| Compound | Case | Theory | Remark | Result |
|---|---|---|---|---|
| BPSG oxide with atomic ratios B/Si = 3/14 and P/Si = 2/14 (simulation cell Si28B6P4O75) | reaction P=O + HF → P(F)-OH of one molecule with one P=O bond, at one 1.45 Å bond picked for a low transition state, with the attacked P bonded to 4 O, and the double bond's O to 1 P, with the molecule beside it, before it reacts | r2SCAN+rVV10 | the glass is a bond-switching model | distance from the attacked P to the double bond's O 1.47 Å; P(attacked)–F(molecule) distance 3.49 Å; internuclear distance r from the transferred H to the F of the attacking molecule 1.00 Å; distance from the double bond's O to the transferred H 1.39 Å |
| phosphosilicate glass (P/Si molar ratio 0.125, simulated as Si32P4O74) | reaction P=O + H2O → P(OH)-OH of one molecule with one P=O bond, at one 1.45 Å bond picked as typical, with the attacked P bonded to O at 1.45, O at 1.55, O at 1.55 and O at 1.59 Å, and the double bond's O to 1 P, with the molecule beside it, before it reacts | r2SCAN+rVV10 | the glass is a bond-switching model | distance from the attacked P to the double bond's O 1.45 Å; P(attacked)–O(molecule) distance 3.58 Å; internuclear distance r from the transferred H to the O of the attacking molecule 0.98 Å; distance from the double bond's O to the transferred H 4.42 Å |